formula, space group, observed, functional, empirical Vickers hardness estimate [GPa], longitudinal sound speed in the polycrystalline material [km/s], v_t (polycrystal) [km/s], Debye temperature from elastic constants [K]
zinc-blende InSb, F-43m, "microindentation hardness 225 kgf/mm², or 2.21 GPa, longitudinal speed of sound 3.7 km/s, transverse speed of sound 1.91 km/s (293 K), Debye temperature 205 K (zincblende, from elastic constants, referred to 0 K)", GGA-PBE, 2.879, 3.399, 1.883, 188.2
diamond cubic Si, Fd-3m, "Knoop hardness 11.28 GPa (diamond, 300 K), longitudinal speed of sound 9.1 km/s, transverse speed of sound 5.344 km/s (cubic, 0 K), Debye temperature 625 K (approximate value)", GFN1-xTB (tight binding), 7.110, 8.319, 4.711, 556.8